Calculated properties

(11-20) Cd2HgO3 surface (R-3m), 5.1 Å thick layer; PBEsol; specific surface energy 0.7 J/m²
(001) potassium permanganate surface (Pnma), 3.7 Å thick layer; HISS (remark: doubtful: it includes the strain energy of another functional's geometry); specific surface energy 0.1 J/m²